DFT results

At the r2SCAN level, interstitial Ru in cubic Y2O3 in Ia-3 (in the lowest form on its migration path) (remark: the supercell may bias an open shell's anisotropy; not checked against measurements) shows a lowest principal value of the elastic dipole (positive if it expands the crystal) (charge +2, Fermi level at the valence band top) of 3.9 eV, a middle principal value of the elastic dipole (positive if it expands the crystal) (charge +2, Fermi level at the valence band top) of 3.9 eV and a highest principal value of the elastic dipole (positive if it expands the crystal) (charge +2, Fermi level at the valence band top) of 11.1 eV.
According to PBEsol on r2SCAN geometries, Li substituting for Ta (Li(Ta)) in ditantalum carbide in P-3m1, trigonal (element-rich limits at μ_i = μ_i(pure element) or where a vacancy formation energy reaches zero, other compounds neglected) (remark: not checked against measurements) has a solution energy (Ta-rich, Li from bulk Li) of 3.12 eV and a solution energy (C-rich, Li from bulk Li) of 2.12 eV.
According to r2SCAN+rVV10//rev-vdW-DF2, AlI3 adsorbed on Al/Co-terminated CoAl(110) precovered with 3.3 I per nm² (0.91 nm² cell) (remark: the same calculation in rev-vdW-DF2 missed its lab check on clean surfaces; the slab's lower magnetic state isn't used) has an adsorption energy (negative if bound) of -2.93 eV.
At the r2SCAN with a full core hole level, an O atom (neighbours Ga at 1.81 Å (which has 4 O), Zn at 1.95 Å (5 O), In at 2.14 Å (5 O)) in amorphous InGaZnO4 (cooled at 270 K/ps) (defect-free, quenched sample 6, 1 eV broadening, energy scale calibrated to ZnO's measured peak) (remark: not checked against measurements; a learned potential made the glass) shows a peak cross-section of the O K-edge absorption (1st of 2 peaks) of 0.79 Mb and a peak cross-section of the O K-edge absorption (2nd of 2 peaks) of 0.82 Mb.
At the r2SCAN+rVV10 level, a 4-atom Co cluster on bare CoSi2(111), ending in a Si-Co-Si trilayer (lowest-energy structure lying parallel to the surface) (remark: the flat form isn't level) shows a shortest Co-Co distance within the cluster of 2.41 Å, a shortest distance to a surface Si atom of 2.24 Å, a net Bader charge on the cluster of -0.47 e, a net Hirshfeld spin moment on the cluster of 6.1 μB and an adhesion energy against the free cluster frozen in this shape (positive if bound) of 14.70 eV.
According to HISS, the near-interface V_Ga-2H complex at Al₂O₃ on GaN(0001) (0.8 Å inside GaN from interface 1, Al₂O₃/GaN on the (0001) Ga face) (remark: one site in one model; shallow levels aren't counted; includes a wider rearrangement of the stack) has a stable charge with the Fermi level at the VBM of GaN of 5 e and a stable charge with the Fermi level at the CBM of GaN of -1 e.
At the ωB97M-V/SMD//B3LYP-D4 level, Si(OSiH₃)₂(OH)-CH₃ Si-C bond oxidation by H₂O₂/F⁻(aq), cluster model of low-k organosilicate glass (extra explicit H2O: 3, etchant: 1 M and preassociated, oxidation: multistep) (remark: this method missed its lab check; probably too high, as this functional overestimates saddles with a long O-O bond) shows a Gibbs energy barrier at 25 °C (largest rise from the reactants or any minimum reached first) of 162.5 kJ/mol and a log10 of the Eyring rate per bond in s⁻¹ (25 °C, 1 mol/L of preassociated etchant) of -15.7.
According to HSE06 on r2SCAN geometries, an extra Mg atom in amorphous SnO2 (charge +2, Fermi level at mid-gap, mean over cells' lowest sites) (remark: not checked against measurements; a learned potential made the glass) has a solution energy (against a free Mg atom) of -8.48 eV.
According to PBEsol on HSE06 geometries, Te substituting for O (Te(O)) in baddeleyite-type hafnium(IV) oxide (charge -1, spin 1/2, on the O site with 3 Hf at a mean 2.08 Å, about C1 symmetry, nucleus: O with 4 Hf at 2.13 to 2.21 Å, 2.13 Å from the atom with the most spin) has an isotropic ¹⁷O hyperfine coupling a of 1.55 MHz, an axial ¹⁷O hyperfine coupling b (A∥ = a + 2b) of -2.79 MHz, a quadrupole coupling eQVzz/h of ¹⁷O of -1.00 MHz and a net spin on the atom (in its Voronoi cell) of 0.039 electrons.
At the r2SCAN with a full core hole level, the mean spectrum of 8 random O atoms in amorphous In-Ga oxide (In:Ga = 1:2) (defect-free, quenched sample 4, 1 eV broadening, energy scale calibrated to ZnO's measured peak) (remark: such values missed their lab check; a learned potential made the glass) shows an onset of the O K-edge absorption (where the cross-section reaches 0.25 Mb) of 532.28 eV, a centroid of the O K-edge absorption (over 528 to 548 eV) of 538.62 eV, a peak energy of the O K-edge absorption (1st of 2 peaks) of 533.9 eV and a peak energy of the O K-edge absorption (2nd of 2 peaks) of 539.6 eV.
According to PW6B95-D3(BJ)//ωB97X-D3(BJ), the gas-phase MeCp protonolysis Rh(MeCp)(1,3-cyclohexadiene) + CH₃CH₂OH → Rh(CH₃CH₂O)(1,3-cyclohexadiene) + MeCpH (MeCpH: 1-methylcyclopentadiene, chd: 1,3-cyclohexadiene) (remark: the same calculation in ωB97M-V missed its lab check on transition metals' reaction enthalpies) has a reaction enthalpy at 298 K of 170.1 kJ/mol.
According to HISS, Co substituting for Ti (Co(Ti)) in tetragonal strontium titanium trioxide in I4/mcm, tetragonal (spin state with total moment 4 μB for defect charge -1 and 3 μB for defect charge -2) (remark: depends on the cell's size; may include a distortion of the host itself) has a mass-weighted displacement ΔQ between the charge states (-1/-2) of 2.12 amu^½ Å and a largest displacement of an atom between the charge states (-1/-2) of 0.16 Å.